Computed values

A Ga atom (bonded to 4 O; 3.04 Å from the defect) at an O vacancy (charge +2; the missing O was bonded to 1 Ga and 2 Zn; nearest metals Zn at 2.3 Å, Ga at 2.3 Å, Ga at 3.0 Å, Zn at 3.2 Å and Ga at 3.8 Å) in InGaZnO4 in a low-density amorphous state at 5.53 g/cm³ was studied in r²SCAN (remark: not checked against measurements; a learned potential made the glass; includes a lasting rearrangement of the glass; without the cell's charged background, about 0.2 eV higher per unit of positive charge; with the core hole its sign may differ), where its ΔEB(Ga 1s, initial state) with respect to the pristine-film Ga average equals -0.07 eV and its Ga 1s binding energy shift in the initial-state approximation, relative to the same atom without the defect equals 0.05 eV.